Simulation summary

FeRuSrO6 in P312, trigonal was studied in PBEsol+DMFT, where its largest persistent d-electron local moment in the paramagnet equals 2.891 μB and its largest instantaneous d-shell magnetic moment equals 3.136 μB.

A (110) slab of TiVSi4 in F222, orthorhombic (4.0 Å thin film) was studied in PBEsol+DMFT, where its largest persistent d-electron local moment in the paramagnet equals 0.375 μB, its largest instantaneous d-shell magnetic moment equals 1.941 μB and its effective mass enhancement equals 1.262.

A (100) slab of Ni3Mn in I4/mmm, tetragonal (3.5 Å thin film) was studied in PBEsol+DMFT, where its largest persistent d-electron local moment in the paramagnet equals 3.899 μB and its largest instantaneous d-shell magnetic moment equals 3.983 μB.

Mo replacing Al (6-fold site) in theta-aluminum(III) oxide (1 out of 12) was studied in PBEsol+DMFT, where its largest persistent d-electron local moment in the paramagnet equals 2.814 μB and its largest instantaneous d-shell magnetic moment equals 2.966 μB.

Within PBEsol+DMFT, As replacing Sn in A15 SnV3 (1 out of 8) is found to have a largest persistent d-electron local moment in the paramagnet of 0.404 μB and a largest instantaneous d-shell magnetic moment of 1.958 μB.

A (100) slab of Fe2ErSi2 in I4/mmm, tetragonal (5.8 Å thin film) was studied in PBEsol+DMFT, where its largest persistent d-electron local moment in the paramagnet equals 1.205 μB, its largest instantaneous d-shell magnetic moment equals 1.976 μB and its effective mass enhancement equals 2.403.

Within PBEsol+DMFT, Ni replacing Co in Co4FeTi in F-43m, cubic (1 out of 16) is found to have a largest persistent d-electron local moment in the paramagnet of 2.530 μB and a largest instantaneous d-shell magnetic moment of 2.756 μB.

Within PBEsol+DMFT, the (100) surface of CaNi4Sb2 in P42/mnm (7.5 Å film) is found to have a largest persistent d-electron local moment in the paramagnet of 0.356 μB, a largest instantaneous d-shell magnetic moment of 1.001 μB and an effective mass enhancement of 1.682.

Sr replacing K (18-fold site) in PdK2O2 in Cmc2_1, orthorhombic (1 out of 12) was studied in PBEsol+DMFT, where its largest persistent d-electron local moment in the paramagnet equals 0.382 μB and its largest instantaneous d-shell magnetic moment equals 0.905 μB.

Zn replacing Co (next to 8 Co and 4 Rh) in Co5Rh4 in I4/mmm, tetragonal (1 out of 15) was studied in PBEsol+DMFT, where its largest persistent d-electron local moment in the paramagnet equals 0.989 μB and its largest instantaneous d-shell magnetic moment equals 1.721 μB.

Cr2CO in Cmcm, orthorhombic was studied in PBEsol+DMFT, where its largest persistent d-electron local moment in the paramagnet equals 1.051 μB, its largest instantaneous d-shell magnetic moment equals 2.165 μB and its effective mass enhancement equals 2.272.

Ni substituting for Cu in stannite Cu2CdSnSe4 in I-42m (1 in 8) was studied in PBEsol+DMFT, where its largest persistent d-electron local moment in the paramagnet equals 0.909 μB and its largest instantaneous d-shell magnetic moment equals 1.039 μB.